Calculated properties

formula & space group & system & theory & remark & hole conductivity effective mass (directional harmonic mean) [m0] \\
\hline
La$_{2}$YAl$_{3}$O$_{9}$ & Cmmm & - & PBE & - & 0.854 \\
YSc$_{2}$InN$_{4}$ & P4mm & external pressure of 7.5 GPa & revPBE & - & 0.396 \\
Zn$_{3}$S$_{2}$Se & Cm & - & r²SCAN & - & 0.442 \\
In$_{2}$GaAl$_{3}$As$_{6}$ & Cm & biaxially strained by +1% in the (010) plane & PBE & doubtful & 0.083 \\
Pt$_{3}$SSe$_{5}$ & - & sheet & LAK & doubtful & 0.849 \\
HfZr3S8 & R-3m & - & r²SCAN & doubtful: the gap is so narrow that the bands may be inverted & 0.246 \\
GaCl$_{2}$ & Pnna & biaxially strained by +3% in the (001) plane & PBE & doubtful & 1.800 \\
Cs$_{3}$Bi$_{2}$Br$_{9}$ & P$\bar{3}$m1 & - & PBEsol & - & 1.229 \\
ordered MgSn$_{0.25}$Ge$_{0.25}$Si$_{0.5}$O$_{3}$ & P1 & - & LDA & - & 4.149 \\
Sr$_{2}$ZrPbO$_{6}$ & Fm$\bar{3}$m & - & PBE & - & 1.268 \\
orthorhombic MgGeN$_{2}$ & - & -2.25% (001) biaxial strain, out-of-plane dimension fixed & TPSS & - & 0.620 \\
SrPbHf2O6 & Amm2 & - & r²SCAN & - & 0.677 \\